r2SCAN+rVV10 predicts that K4Ac3PaS8 [R-3m] has a magnetic moment per atom of 0.00 Bohr magnetons per atom.